compound, system, theory, remark, result
α-cristobalite SiO2(101) slab bearing 4.9 single silanols (≡Si-OH) per square nanometer of surface, "band of the Si-O stretch of OH bonded to Si (mixed with the bend of OH bonded to Si; motion of the slab's own bonds; 5 modes per cell) at the reacting site after the step Ta-O-H* + HfCl4 → Ta-O-HfCl3* + HCl (earlier: TaCl5 binds at O-H and loses Cl as HCl, then H2O replaces the grafted group's Cl with OH, releasing HCl (four times)), 1.6 nm² per periodic cell", DFT-PBEsol, the product may have lower forms, mean bond distance of the stretching bonds 1.630 Å
hydroxylated α-Al2O3(0001) surface with 15.3 bridging OH groups per nm², "band of the O-H stretch of hydrogen-bonded OH bonded to two Al (2 modes per cell) at the reacting site before the step O-H* + (O)2HfCl2* → (O)3HfCl* + HCl (earlier: HfCl4 binds at O-H and loses Cl as HCl, then the grafted group loses Cl as HCl to another O-H), 1.4 nm² per periodic cell", r2SCAN+rVV10, -, mean bond distance of the stretching bonds 0.971 Å; longitudinal interatomic force constant (Cartesian IFC) of the bond 44.6 eV/Å²; hydrogen-bond H···acceptor distance (Cl or O acceptor) 2.18 Å
Si(110) covered with hydrogen except at the reacting site, "band of the Si-H stretch of SiH bonded to three Si (2 modes per cell) beside the reacting site before the step PH3(g) → PH2* + H* (at two bonded surface atoms (bare Si and bare Si)), 1.3 nm² per periodic cell", DFT-PBEsol, -, mean bond distance of the stretching bonds 1.509 Å
hydroxylated monoclinic HfO2(001) (bridging OH density 7.6 nm⁻²), "band of the O-H stretch of OH bonded to two Hf (one mode per cell) at the reacting site before the step O-H* + O-MoO2Cl* → (O)2MoO2* + HCl (earlier: MoO2Cl2 binds at O-H and loses Cl as HCl), 1.1 nm² per periodic cell", rev-vdW-DF2, -, mean bond distance of the stretching bonds 0.970 Å